At the DFT (PBEsol) level, a Pb substitutional on In (Pb(In)) (site 2 of 2) in monoclinic In2GaP3 [P2_1] (1 out of 8) shows a substitutional energy of 1.45 eV.
At the DFT (PBEsol) level, a Pt substitutional on Rh (Pt(Rh)) in tetragonal Mg3TiRh4 [P4/mmm] (1 out of 16) shows a N(E) within ~0.4 eV of EF of 0.375 states/eV per atom.
According to HISS, W5Al [C2/m] has a theoretical energy band gap of 0.00 eV.
According to hybrid DFT (HSE06), a Bi substitutional on Mo (Bi(Mo)) in A15 Mo3Si (1 out of 24) has a N(E) within ~0.4 eV of EF of 0.414 states/eV per atom.
At the DFT-LDA level, Ti6CoS2 [P31m] shows a N(E) within ~0.4 eV of EF of 0.812 states/eV per atom.
According to DFT-LDA, a Mn substitutional on Mg (Mn(Mg)) (next to 12 Mg) in cubic Mg7Au [Fm-3m] (1 out of 56) has a degree of spin polarisation around EF of -1.59 % and a largest local spin magnetic moment μ_spin of 3.097 Bohr magnetons.
At the HSEsol level, spinel MgIn2Se4 shows a theoretical largest Eg near the Fermi energy of 1.860 eV and a theoretical HOMO-LUMO energy gap ΔEHL of 1.860 eV.
At the rMS-RPBEl level, the (11-20) surface of NaZr2AsTe2 [R-3m] (7.9 Å film) shows an E_vac − EF of 3.94 eV.
At the HSE12 level, Ca2AgO6At [R3] shows a theoretical largest Eg near the Fermi energy of 3.198 eV and a theoretical HOMO-LUMO energy gap ΔEHL of 0.894 eV.
At the MACE-MPA-0 (machine-learned potential) level, a neutral Ni-on-Si antisite (site 1 of 3) in Ca2Pt3NiSi4 [P-4m2] (30-atom cell, from the pure elements) shows a defect formation energy of 0.73 eV.
At the DFT-LDA level, monoclinic Ni2Cu3In5 [Cm] shows a N(E) within ~0.4 eV of EF of 0.344 states/eV per atom.
At the mTASK level, a Br substitutional on Se (Br(Se)) in a sheet of NbMoS3Se (1 out of 6) (remark: doubtful) shows an E_vac − EF of 5.57 eV.
According to hybrid DFT (HSE06), Se substituting for Te (next to 4 Y) in SrY2Te4 [Cmcm] (1 in 16) has a theoretical largest Eg near the Fermi energy of 1.177 eV and a theoretical HOMO-LUMO energy gap ΔEHL of 1.177 eV.
At the DFT (r2SCAN) level, rhombohedral SrPtAl2 [R-3m] shows a N(E) within ~0.2 eV of EF of 0.678 states/eV per atom and a ⟨vF⟩ of 4.118 10⁵ m/s.
According to r²SCAN+D3(BJ), a neutral S vacancy (V(S)) (next to 1 Cd and 3 Zn) in monoclinic Cd3Zn5S2Te6 [Cm] (32-atom simulation cell, with respect to the elemental phases) has a defect formation energy of 3.37 eV.
At the B1WC level, Cu3TaSe2Te2 [Cmm2] shows a theoretical largest Eg near the Fermi energy of 2.031 eV and a theoretical HOMO-LUMO energy gap ΔEHL of 2.031 eV.
According to DSH, cubic Au3NbTe4 [P-43m] has a theoretical largest Eg near the Fermi energy of 1.729 eV and a theoretical HOMO-LUMO energy gap ΔEHL of 1.729 eV.
According to r²SCAN+D4, the (11-20) surface of hexagonal LiBeAs [P6_3mc] (slab thickness = 5.8 Å) (remark: doubtful: it includes the strain energy of another functional's geometry) has an E_surf of 0.96 J/m².
According to hybrid DFT (HSE06), Fr4RbBr5 [Immm] has a mean atomic volume of 50.7 A^3/atom.
At the rSCAN level, cubic Ba3CaO4 [Pm-3m] shows a ΔHf of -2.78 eV atom⁻¹.
At the HSE12 level, the (100) surface of Hg2SeTe [Pmn21] (4.5 Å film) (remark: doubtful: it includes the strain energy of another functional's geometry) shows an E_surf of 0.09 J/m².
According to DFT (r2SCAN), a neutral In vacancy (V(In)) in cubic CoIn2O4 [Fd-3m] (28-atom simulation cell, with respect to the elemental phases) has a defect formation energy of 4.72 eV.
At the DFT (PBEsol) level, CoPtNi3Al3 [Pm] shows a N(E) within ~0.4 eV of EF of 0.621 states/eV per atom.
According to hybrid DFT (HSE06), the (111) surface of Ti6Sn2O [Fm-3m] (19.1 Å film) has an E_vac − EF of 4.35 eV.
At the DFT (r2SCAN) level, neutral N at an interstitial site (N(i)) in tetragonal BaYCo4P4 [P4/mmm] (40-atom simulation cell, with respect to the elemental phases) (remark: doubtful: the cells may be in different spin or electronic states, so their differences needn't come from the stated change) shows a defect formation energy of -0.68 eV.
At the WC level, the (11-20) surface of In2Al2PAs3 [P3m1] (10.3 Å film) shows a VBM depth below vacuum of 5.10 eV.
According to DFT (PBEsol), the (10-10) surface of Ca3PdAl3Ge2 [P-62m] (12.0 Å film) has an E_surf of 1.13 J/m².
According to DFT (PBEsol), AgAlSiSe4 [I-4] has a compression modulus of 38 GPa.
At the hybrid DFT (HSE06) level, the (100) surface of tetragonal Pb2FeTaO6 [I4/m] (slab thickness = 5.6 Å) (remark: not the ground state) shows an electron affinity (EA) of 1.99 eV.
At the PET-OMAD-S (machine-learned potential) level, a neutral B interstitial in Hf5Ta2C7 [P-1] (28-atom cell, from the pure elements) shows a defect formation energy of 3.13 eV.
According to BEEF-vdW, the (010) surface of monoclinic La6NO5 [C2/m] (slab thickness = 16.3 Å) has an E_vac − EF of 2.87 eV.
According to r²SCAN+SOC, a neutral Nb vacancy (V(Nb)) (site 4 of 4) in trigonal Nb2MoAlC2 [P3m1] (48-atom simulation cell) (remark: doubtful: the cells may differ in a second way, such as a distortion that only some of them made, so their differences needn't come from the stated change) has a N(E) within ~0.4 eV of EF of 0.448 states/eV per atom.